- HfO2 (space group Pbca): PET-MAD-S 1.6 (machine-learned potential) energy relative to the Pca21 phase -12.34 meV per atom